Simulation summary

Zn$_{3}$AuPt$_{2}$ (P4/mmm); PET-OMat-S (machine-learned potential); elastic constant C44: 47.51 GPa; Poisson's ratio (Hill average): 0.366; longitudinal speed of sound in a polycrystal: 3.742 km/s; transverse speed of sound in a polycrystal: 1.722 km/s; elastic Debye temperature: 233.3 K
W$_{2}$Mo$_{3}$Al$_{2}$ (R$\bar{3}$m); EAM (force field); elastic constant C44: 72.78 GPa; highest zone-centre vibration of the computed cell: 279.2 cm⁻¹; energy of mixing from Al2W5 and Al2Mo5 in the R-3m structure: -35.90 meV/atom; Poisson's ratio (Hill average): 0.315; longitudinal speed of sound in a polycrystal: 5.343 km/s; transverse speed of sound in a polycrystal: 2.779 km/s
SnSi$_{5}$C$_{6}$ (R3); SevenNet-0+D3(BJ) (machine-learned potential); elastic constant C44: 100.2 GPa; Poisson's ratio (Hill average): 0.272; Vickers hardness (empirical estimate): 17.38 GPa
Co5Pd (P-3m1); MEAM (force field); elastic constant C44: 88.19 GPa; Poisson's ratio (Hill average): 0.315; longitudinal speed of sound in a polycrystal: 5.970 km/s; transverse speed of sound in a polycrystal: 3.102 km/s; elastic Debye temperature: 453.9 K
Co4Fe3Ni (P-6m2); SevenNet-l3i5 (machine-learned potential); elastic constant C44: 71.12 GPa; highest zone-centre vibration of the computed cell: 314.6 cm⁻¹; Poisson's ratio (Hill average): 0.335; longitudinal speed of sound in a polycrystal: 5.669 km/s; transverse speed of sound in a polycrystal: 2.824 km/s; elastic Debye temperature: 420.8 K
Ag6Al (R-3); SevenNet-0 (machine-learned potential); elastic constant C44: 13.78 GPa; Poisson's ratio (Hill average): 0.421; longitudinal speed of sound in a polycrystal: 3.514 km/s; transverse speed of sound in a polycrystal: 1.299 km/s; elastic Debye temperature: 168.7 K
Pt$_{2}$TiZrSi$_{2}$ (R3m); PET-MAD-S 1.6 (machine-learned potential); elastic constant C44: 59.83 GPa; Poisson's ratio (Hill average): 0.329; longitudinal speed of sound in a polycrystal: 5.354 km/s; transverse speed of sound in a polycrystal: 2.705 km/s; elastic Debye temperature: 345.1 K
GaCo$_{2}$Y$_{2}$ (P4/mbm); PET-OMat-S (machine-learned potential); elastic constant C44: 45.99 GPa; highest zone-centre vibration of the computed cell: 244.2 cm⁻¹; Poisson's ratio (Hill average): 0.303; longitudinal speed of sound in a polycrystal: 4.613 km/s; transverse speed of sound in a polycrystal: 2.450 km/s; elastic Debye temperature: 308.0 K
Al$_{2}$Co$_{3}$Mn (P4/mmm); PET-OMat-S (machine-learned potential); elastic constant C44: 134.1 GPa; Poisson's ratio (Hill average): 0.265; longitudinal speed of sound in a polycrystal: 6.737 km/s; transverse speed of sound in a polycrystal: 3.811 km/s; elastic Debye temperature: 557.4 K
Al$_{2}$Ga$_{5}$Sb$_{7}$ (I$\bar{4}$m2); SevenNet-0 (machine-learned potential); elastic constant C44: 18.91 GPa; Poisson's ratio (Hill average): 0.331; Vickers hardness (empirical estimate): 2.494 GPa
Pb$_{3}$Ca$_{2}$As$_{3}$O$_{12}$Cl (P6$_{3}$/m); MACE-MPA-0 (machine-learned potential); elastic constant C44: 25.89 GPa; Poisson's ratio (Hill average): 0.296; longitudinal speed of sound in a polycrystal: 4.064 km/s; transverse speed of sound in a polycrystal: 2.189 km/s; elastic Debye temperature: 288.5 K
rosiaite (PbSb$_{2}$O$_{6}$); MACE-MPA-0 (machine-learned potential); elastic constant C44: 34.21 GPa; Poisson's ratio (Hill average): 0.289; longitudinal speed of sound in a polycrystal: 4.698 km/s; transverse speed of sound in a polycrystal: 2.561 km/s; elastic Debye temperature: 342.6 K
ZnHg$_{4}$Se$_{2}$Te$_{3}$ (R3m); Stillinger-Weber (force field); elastic constant C44: 15.76 GPa; Poisson's ratio (Hill average): 0.345; longitudinal speed of sound in a polycrystal: 3.003 km/s; transverse speed of sound in a polycrystal: 1.460 km/s; elastic Debye temperature: 157.0 K
Nb3Ti3Ge2Si (P-62m); PET-MAD-S 1.6 (machine-learned potential); elastic constant C44: 95.36 GPa; highest zone-centre vibration of the computed cell: 455.5 cm⁻¹; Poisson's ratio (Hill average): 0.265; longitudinal speed of sound in a polycrystal: 6.348 km/s; transverse speed of sound in a polycrystal: 3.591 km/s; elastic Debye temperature: 469.4 K
Zn$_{4}$Cu$_{2}$Mg (I4/mmm); PET-OMat-S (machine-learned potential); elastic constant C44: 19.46 GPa; Poisson's ratio (Hill average): 0.362; longitudinal speed of sound in a polycrystal: 4.333 km/s; transverse speed of sound in a polycrystal: 2.017 km/s; elastic Debye temperature: 275.4 K
InAg$_{6}$Ba$_{2}$ (P$\bar{3}$m1); PET-MAD-S 1.6 (machine-learned potential); elastic constant C44: 20.19 GPa; highest zone-centre vibration of the computed cell: 122.7 cm⁻¹; Poisson's ratio (Hill average): 0.384; longitudinal speed of sound in a polycrystal: 2.839 km/s; transverse speed of sound in a polycrystal: 1.234 km/s; elastic Debye temperature: 142.0 K
ordered Hg$_{0.5}$Zn$_{0.5}$Se (I$\bar{4}$2d); Stillinger-Weber (force field); elastic constant C44: 28.80 GPa; Poisson's ratio (Hill average): 0.329; longitudinal speed of sound in a polycrystal: 3.571 km/s; transverse speed of sound in a polycrystal: 1.804 km/s; elastic Debye temperature: 205.0 K
Ga$_{2}$ZnY$_{3}$ (P$\bar{3}$m1); PET-MAD-S 1.6 (machine-learned potential); elastic constant C44: 25.27 GPa; Poisson's ratio (Hill average): 0.291; longitudinal speed of sound in a polycrystal: 4.203 km/s; transverse speed of sound in a polycrystal: 2.282 km/s; elastic Debye temperature: 267.8 K
CoCu5Al (R3m); EAM (force field); elastic constant C44: 23.03 GPa; Poisson's ratio (Hill average): 0.356; longitudinal speed of sound in a polycrystal: 4.250 km/s; transverse speed of sound in a polycrystal: 2.007 km/s; elastic Debye temperature: 290.6 K
Ga$_{3}$VNb$_{4}$ (I4/mcm); MACE-MPA-0 (machine-learned potential); elastic constant C44: 63.47 GPa; Poisson's ratio (Hill average): 0.295; longitudinal speed of sound in a polycrystal: 5.892 km/s; transverse speed of sound in a polycrystal: 3.179 km/s; elastic Debye temperature: 416.6 K
TlCsCl$_{2}$ (R3m); PET-OMat-S (machine-learned potential); elastic constant C44: 7.45 GPa; Poisson's ratio (Hill average): 0.325
AgNa$_{4}$I$_{5}$ (R$\bar{3}$m); PET-OMat-S (machine-learned potential); elastic constant C44: 8.25 GPa; Poisson's ratio (Hill average): 0.323; longitudinal speed of sound in a polycrystal: 2.514 km/s; transverse speed of sound in a polycrystal: 1.286 km/s; elastic Debye temperature: 132.9 K
ordered LaAs$_{0.5}$Sb$_{0.5}$ (P4/mmm); PET-OMat-S (machine-learned potential); elastic constant C44: 19.22 GPa; Poisson's ratio (Hill average): 0.265; longitudinal speed of sound in a polycrystal: 3.969 km/s; transverse speed of sound in a polycrystal: 2.243 km/s; elastic Debye temperature: 232.8 K
Bi$_{4}$AuPd$_{2}$ (R$\bar{3}$m); MACE-MPA-0 (machine-learned potential); elastic constant C44: 21.04 GPa; Poisson's ratio (Hill average): 0.383; longitudinal speed of sound in a polycrystal: 2.676 km/s; transverse speed of sound in a polycrystal: 1.165 km/s; elastic Debye temperature: 132.7 K
Ni$_{5}$Fe (P4/mmm); EAM (force field); elastic constant C44: 165.2 GPa; Poisson's ratio (Hill average): 0.285; longitudinal speed of sound in a polycrystal: 6.346 km/s; transverse speed of sound in a polycrystal: 3.478 km/s; elastic Debye temperature: 524.1 K
NaKGe$_{2}$As$_{2}$ (P3m1); PET-OMAD-S (machine-learned potential); elastic constant C44: 17.42 GPa; Poisson's ratio (Hill average): 0.246; longitudinal speed of sound in a polycrystal: 3.853 km/s; transverse speed of sound in a polycrystal: 2.235 km/s; elastic Debye temperature: 252.6 K
YFrS$_{2}$ (R$\bar{3}$m); HISS; elastic constant C44: 25.62 GPa; Poisson's ratio (Hill average): 0.249; longitudinal speed of sound in a polycrystal: 3.990 km/s; transverse speed of sound in a polycrystal: 2.307 km/s; elastic Debye temperature: 246.6 K
HfSc$_{2}$Mg (R$\bar{3}$m); SevenNet-0 (machine-learned potential); elastic constant C44: 14.34 GPa; Poisson's ratio (Hill average): 0.382; longitudinal speed of sound in a polycrystal: 3.774 km/s; transverse speed of sound in a polycrystal: 1.648 km/s; elastic Debye temperature: 192.2 K
TaZn8 (I4/mmm); PET-OMat-S (machine-learned potential); elastic constant C44: 39.29 GPa; Poisson's ratio (Hill average): 0.387; longitudinal speed of sound in a polycrystal: 3.693 km/s; transverse speed of sound in a polycrystal: 1.588 km/s; elastic Debye temperature: 216.1 K
CsKSSe (P3m1); DFT-r2SCAN; elastic constant C44: 9.84 GPa; Poisson's ratio (Hill average): 0.287; longitudinal speed of sound in a polycrystal: 2.948 km/s; transverse speed of sound in a polycrystal: 1.610 km/s; elastic Debye temperature: 158.8 K
AlFe$_{3}$Sc$_{2}$ (P6$_{3}$/mmc); PET-OMat-S (machine-learned potential); elastic constant C44: 44.53 GPa; Poisson's ratio (Hill average): 0.246; longitudinal speed of sound in a polycrystal: 5.612 km/s; transverse speed of sound in a polycrystal: 3.258 km/s; elastic Debye temperature: 438.2 K
NiPdGe (P$\bar{6}$2m); MACE-MPA-0 (machine-learned potential); elastic constant C44: 62.34 GPa; Poisson's ratio (Hill average): 0.355; longitudinal speed of sound in a polycrystal: 4.803 km/s; transverse speed of sound in a polycrystal: 2.279 km/s; elastic Debye temperature: 318.8 K